Computed values

Mg$_2$OS (Pmmn, orthorhombic), neutral H at an interstitial site, supercell size: 32 atoms, reference: pure elements by DFT (LDA) (remark: doubtful: it includes the strain energy of another functional's geometry) => ΔE$_f$ 3.00 eV
Y$_3$PdNiCuAl$_3$ (P3, trigonal), neutral Y vacancy, supercell size: 27 atoms, reference: pure elements by DFT-r2SCAN => ΔE$_f$ 3.49 eV
Hf2ZrNbS8 (Pm), neutral S interstitial, 24-atom cell, from the pure elements by HSE06+D3(BJ) (remark: doubtful: it includes the strain energy of another functional's geometry) => ΔE$_f$ 0.28 eV
KAuCl₄ (potassium gold chloride) (P2₁/c), neutral vacant gold site (site 2 of 2), 24-atom cell, μi = μi(pure element) by DFT-PBEsol => ΔE$_f$ 2.64 eV
ZrTiAs2Te2 (Imm2), neutral As-on-Ti antisite, 30-atom cell, from the pure elements by DFT-PBEsol => ΔE$_f$ 3.82 eV
MgIn$_{12}$Sn$_3$ (P4/mmm, tetragonal), neutral Mg-on-In antisite (site 4 of 5), supercell size: 32 atoms, reference: pure elements by r2SCAN+rVV10 (remark: doubtful: it includes the strain energy of another functional's geometry) => ΔE$_f$ -0.23 eV
ordered Sn$_{0.0625}$Ge$_{0.9375}$ (Cm, monoclinic), neutral Sn-on-Ge antisite (site 14 of 15), in the tin-rich limit, using a cell of 48 atoms by DFT-HSE06 (remark: doubtful: it includes the strain energy of another functional's geometry) => ΔE$_f$ 0.24 eV
KSO4 (P-1), neutral O vacancy (site 1 of 4), 24-atom cell, from the pure elements by DFT (LDA) (remark: doubtful: it includes the strain energy of another functional's geometry) => ΔE$_f$ -0.11 eV
Ga$_5$AlPSb$_5$ (P1, triclinic), neutral P-on-Ga antisite (site 3 of 5), supercell size: 24 atoms, reference: pure elements by DFT-HSE06 (remark: doubtful: it includes the strain energy of another functional's geometry) => ΔE$_f$ 2.25 eV
VWCr$_2$ (Fm$\bar{3}$m, cubic), neutral vanadium vacancy, supercell size: 32 atoms, reference: pure elements by DFT-PBEsol => ΔE$_f$ 4.57 eV
Ga3PAs2 (Pm), neutral P interstitial, 24-atom cell, from the pure elements by PET-MAD-S 1.6 (machine-learned potential) => ΔE$_f$ 3.20 eV
Ba$_6$ZrS$_8$ (Fm$\bar{3}$m, cubic), neutral S vacancy (6-fold site), supercell size: 30 atoms, reference: pure elements by r2SCAN+D3(BJ)-ATM => ΔE$_f$ 5.47 eV
Pd3Ni3Ge2Si (P31m), neutral Ge-on-Ni antisite, 27-atom cell, from the pure elements by DFT-PBEsol => ΔE$_f$ 2.50 eV
In4NAs3 (Amm2), neutral In-on-As antisite (site 1 of 2), 32-atom cell, from the pure elements by DFT-r2SCAN => ΔE$_f$ 1.68 eV
Ca$_6$ZnAl (C2/m, monoclinic), neutral Zn self-interstitial, supercell size: 32 atoms, reference: pure elements by PET-OMAD-S (machine-learned potential) => ΔE$_f$ 0.08 eV
Ir$_2$B$_3$ (P6$_3$/mmc, hexagonal), neutral B vacancy (6-fold site), in the iridium-rich limit, using a cell of 70 atoms by MACE-MPA-0 (machine-learned potential) (remark: doubtful: it relaxed to a cell whose proportions differ from the given one's by over 8%) => ΔE$_f$ -0.16 eV
HfNi$_4$Si$_2$ (P4$_2$/mnm, tetragonal), neutral Hf-on-Ni antisite, supercell size: 28 atoms, reference: pure elements by PET-OMat-S (machine-learned potential) => ΔE$_f$ 1.05 eV
Ti$_3$Mo$_2$Al$_2$C$_3$ (R3m, rhombohedral), neutral C vacancy (site 3 of 3), supercell size: 40 atoms, reference: pure elements by r2SCAN+D3(BJ) => ΔE$_f$ 2.47 eV
GaAlPSb (P3m1, trigonal), neutral Sb-on-P antisite (site 1 of 3), supercell size: 48 atoms, reference: pure elements by r2SCAN+D3(BJ) => ΔE$_f$ 0.58 eV
Cd$_4$GeSiO$_8$ (P2/m, monoclinic), neutral Si-on-Cd antisite (site 1 of 2), supercell size: 28 atoms, reference: pure elements by r2SCAN+D3(BJ) (remark: doubtful: it includes the strain energy of another functional's geometry) => ΔE$_f$ 0.71 eV
RuCu$_4$Al$_5$ (Cm, monoclinic), neutral Cu-on-Al antisite (next to 3 Al, 7 Cu and 1 Ru), supercell size: 30 atoms, reference: pure elements by PET-MAD-S 1.6 (machine-learned potential) => ΔE$_f$ 1.13 eV
Cs$_3$KAg$_2$Sb$_2$ (Pm, monoclinic), neutral K-on-Cs antisite (site 3 of 3), supercell size: 32 atoms, reference: pure elements by DFT-PBEsol => ΔE$_f$ 0.15 eV
WMo$_5$Ir$_4$Pt$_2$ (Pmm2, orthorhombic), neutral Mo vacancy (site 3 of 5), supercell size: 48 atoms, reference: pure elements by SevenNet-l3i5 (machine-learned potential) => ΔE$_f$ 1.70 eV
HfZrIr$_4$Zn$_2$ (P4/mmm, tetragonal), neutral Zr vacancy, supercell size: 32 atoms, reference: pure elements by DFT-r2SCAN => ΔE$_f$ 5.25 eV